Simulation summary

Q: What does r2SCAN+rVV10 give for a short-circuited thin-film capacitor of (001)-oriented P4mm PbTiO3 contacted by the RuO2 planes of two SrRuO3(001) electrodes (17 cation planes thick, ending in PbO, cubic perovskite SrRuO3 strained to fit the film, abrupt single-domain model, with La in place of all the outermost cations at its top interface, polarized away from the top interface, reached by spontaneous reversal from the opposite polarity, planes counted from the interface that the polarization points away from) (remark: not checked against measurements)?
A: The mean Bader charge per cation in cation plane 13 is 1.43 e, the mean Bader charge per cation in cation plane 14 is 2.30 e, the mean Bader charge per cation in cation plane 15 is 1.43 e, the mean Bader charge per cation in cation plane 16 is 2.29 e and the mean Bader charge per cation in cation plane 17 is 1.42 e.

Q: What does r2SCAN+rVV10 give for the short-circuited Pt/PbTiO3/Pt heterostructure (tetragonal P4mm film, all layers (001)-oriented) (17 cation planes thick, terminated by PbO, fcc platinum strained to the film, atomically sharp single-domain model, Ba in place of all outermost cations at the top interface, polarized away from the top interface, planes counted from the interface the polarization leaves) (remark: not checked against measurements)?
A: The mean Bader charge per cation in cation plane 13 is 1.43 e, the mean Bader charge per cation in cation plane 14 is 2.29 e, the mean Bader charge per cation in cation plane 15 is 1.43 e, the mean Bader charge per cation in cation plane 16 is 2.29 e and the mean Bader charge per cation in cation plane 17 is 1.18 e.